Simulation summary

Compound  Symmetry  System  Functional  Remark  Ideal biaxial strength (first maximum of the true stress) [GPa]  in-plane equibiaxial strain ΔL/L0 at the stress peak [%]  Ideal biaxial strength normalised to the biaxial modulus (σ_max/M)
Mo  Im-3m, No. 229  under equibiaxial tensile strain in the (111) plane, relaxed along the normal  r2SCAN meta-GGA  not checked against measurements; in r2SCAN an instability sets in before the peak  39.5  18  0.098
Cu  Fm-3m  in biaxial tension in (111), equal strains in the plane, free along its normal  r2SCAN meta-GGA  not checked against measurements; in r2SCAN an instability sets in before the peak  15.9  14  0.051